Computed values

* ZrSnS3Se (space group P3m1), N substituting for Se, 1 in 4: PBE+D3(BJ) net spin magnetisation per cell 1 Bohr magnetons, maximum site-projected spin moment 0.503 Bohr magnetons
* In2Ga2AlP5 (space group Cm), neutral Li interstitial, 30-atom cell: DFT-PBEsol (remark: doubtful) net spin magnetisation per cell 0.000 Bohr magnetons, maximum site-projected spin moment 0.000 Bohr magnetons
* IKO<sub>4</sub> (space group I4<sub>1</sub>/a, No. 88), neutral iodine vacancy defect, 24-atom host supercell: DFT-PBE (remark: doubtful: the moment doesn't fit the electron count, so bands are partly filled on this k-mesh) net spin magnetisation per cell 3.23 Bohr magnetons, maximum site-projected spin moment 0.721 Bohr magnetons
* willemite-II N<sub>4</sub>Si<sub>3</sub>, oxygen at the nitrogen position, substituted fraction x = 1/16: RPBE (remark: doubtful) net spin magnetisation per cell 0.311 Bohr magnetons, maximum site-projected spin moment 0.032 Bohr magnetons
* HfO<sub>4</sub>Si (space group Cmmm, No. 65), neutral silicon vacancy defect, 24-atom host supercell: DFT-PBE net spin magnetisation per cell 3.971 Bohr magnetons, maximum site-projected spin moment 0.464 Bohr magnetons
* Cl<sub>4</sub>KLa (space group R-3m, No. 166), neutral chlorine vacancy defect (4-fold site), 24-atom host supercell: DFT-PBE net spin magnetisation per cell 1.003 Bohr magnetons, maximum site-projected spin moment 0.247 Bohr magnetons
* brookite (O<sub>2</sub>Ti), antimony at the titanium position, substituted fraction x = 1/16: DFT-PBE (remark: doubtful) net spin magnetisation per cell 0.458 Bohr magnetons, maximum site-projected spin moment 0.038 Bohr magnetons
* Cd<sub>6</sub>Se<sub>5</sub>Te (space group R3, No. 146), copper at the cadmium position (site 3 of 4), substituted fraction x = 1/12: DFT (LDA) (remark: doubtful) net spin magnetisation per cell 0.416 Bohr magnetons, maximum site-projected spin moment 0.093 Bohr magnetons
* CdHgZnS3 (space group P3m1), Ag substituting for Cd (site 2 of 2), 16.7% Ag: DFT-r2SCAN (remark: doubtful) net spin magnetisation per cell 0.327 Bohr magnetons, maximum site-projected spin moment 0.048 Bohr magnetons
* NaMgAs (space group P4/nmm), neutral Mg-on-Na antisite, under -2.4% of biaxial strain in the (001) plane, 24-atom cell: DFT-PBE (remark: doubtful) net spin magnetisation per cell 0.096 Bohr magnetons, maximum site-projected spin moment 0.009 Bohr magnetons
* Al<sub>2</sub>SeTe, arsenic at the selenium position in a sheet, substituted fraction x = 1/9: DFT-PBEsol net spin magnetisation per cell 1 Bohr magnetons, maximum site-projected spin moment 0.196 Bohr magnetons
* Mg3NH3 (space group Pm-3m), neutral H vacancy, 56-atom cell: DFT-PBE (remark: doubtful: a missing or small moment may come from starting with too little spin, or none) net spin magnetisation per cell 0.000 Bohr magnetons, maximum site-projected spin moment 0.000 Bohr magnetons
* GeN<sub>8</sub>SiSn<sub>4</sub> (space group Pm, No. 6), aluminum at the tin position (site 3 of 4), 25% Al substitution: DFT-HSE06 (remark: doubtful) net spin magnetisation per cell 1 Bohr magnetons
* Al4TaNb3O16 (space group Immm), Ge substituting for Al (site 1 of 2), 1 in 4: DFT-PBE net spin magnetisation per cell 0.972 Bohr magnetons, maximum site-projected spin moment 0.489 Bohr magnetons
* CoSe (space group P-3m1, No. 164), antimony at the cobalt position, substituted fraction x = 1/18: DFT-PBEsol (remark: doubtful) net spin magnetisation per cell 1.416 Bohr magnetons
* GaInO<sub>4</sub>Zn (space group R3m, No. 160), nitrogen at the oxygen position (next to 1 Ga and 3 Zn), substituted fraction x = 1/16: DFT-PBEsol net spin magnetisation per cell 1 Bohr magnetons, maximum site-projected spin moment 0.197 Bohr magnetons
* Ba<sub>2</sub>CoO<sub>4</sub> (space group Pnma, No. 62), iron at the cobalt position, substituted fraction x = 1/4: DFT-PBEsol (remark: not the ground state; doubtful: the moment doesn't fit the electron count, so bands are partly filled on this k-mesh) net spin magnetisation per cell 18.5 Bohr magnetons, maximum site-projected spin moment 2.719 Bohr magnetons
* Ca<sub>3</sub>MnO<sub>4</sub> (space group C2/m, No. 12), scandium at the calcium position (site 1 of 2), +0.5% biaxial strain in the (010) plane (cubic {110}), 16.7% Sc substitution: PBE+U (remark: doubtful: the moment doesn't fit the electron count, so bands are partly filled on this k-mesh) net spin magnetisation per cell 9.112 Bohr magnetons, maximum site-projected spin moment 4.493 Bohr magnetons
* AlAsGa<sub>3</sub>P<sub>3</sub> (space group P3m1, No. 156), neutral gallium vacancy defect (next to 3 As and 1 P), 32-atom host supercell: DFT (LDA) (remark: doubtful: the moment doesn't fit the electron count, so bands are partly filled on this k-mesh) net spin magnetisation per cell 1.107 Bohr magnetons, maximum site-projected spin moment 0.511 Bohr magnetons
* ClOV (space group Pmmn, No. 59), neutral vanadium vacancy defect, +1.5% biaxial strain in the (001) plane, 24-atom supercell: LDA+U net spin magnetisation per cell 11 Bohr magnetons, maximum site-projected spin moment 1.716 Bohr magnetons
* CO<sub>2</sub> (space group P3<sub>1</sub>21, No. 152), boron at the carbon position, substituted fraction x = 1/18: r2SCAN+D3(BJ) net spin magnetisation per cell 1 Bohr magnetons, maximum site-projected spin moment 0.092 Bohr magnetons
* hexagonal CdTe, neutral cadmium vacancy defect, 36-atom host supercell: DFT-PBE (remark: doubtful) net spin magnetisation per cell 0.491 Bohr magnetons, maximum site-projected spin moment 0.046 Bohr magnetons
* HfTe<sub>5</sub> (space group Cmcm, No. 63), neutral tellurium vacancy defect (next to 1 Hf and 5 Te), 36-atom host supercell: PBE+D3(BJ) (remark: doubtful) net spin magnetisation per cell 0.191 Bohr magnetons, maximum site-projected spin moment 0.030 Bohr magnetons
* rhombohedral BiFeO3 (space group R3c), neutral Bi vacancy, 30-atom cell: DFT-r2SCAN net spin magnetisation per cell 1 Bohr magnetons, maximum site-projected spin moment 3.718 Bohr magnetons